Simulation summary

HP2O2F3 (P-1, no. 2) | r2SCAN+D4 | E_f -2.0 eV/atom
TaNbBe4 (Immm, no. 71) | r2SCAN meta-GGA | net magnetic moment μ 0.0 μB/atom
NbSe2ICl (P-1, no. 2) | r2SCAN+rVV10 | atomic volume 27 A^3/atom
KAgF6 (R-3, no. 148) | r2SCAN meta-GGA | density ρ 3.77 g/cc | formation energy with respect to competing phases -29 meV per atom | cohesive energy per atom 2.63 eV/atom
Cs2PtAs2 (Cmcm, no. 63) | r2SCAN+rVV10 | net magnetic moment μ 0.0 μB/atom
CsY2F7 (Cmmm, no. 65) | r2SCAN meta-GGA | density ρ 4.49 g/cc | formation energy with respect to competing phases 69 meV per atom | cohesive energy per atom 5.64 eV/atom
GaNbBr6 (R-3, no. 148) | r2SCAN+rVV10 | net magnetic moment μ 0.0 μB/atom
Ca6WMoO12 (P-1) | HSE06 hybrid DFT | computed energy gap 4.0 eV